crystal & space group & theory & lowest optical phonon frequency at Γ (imaginary shown as negative) [cm-1] \\
\hline
PtRh & P$\bar{6}$m2 & AM05 & 95.75 \\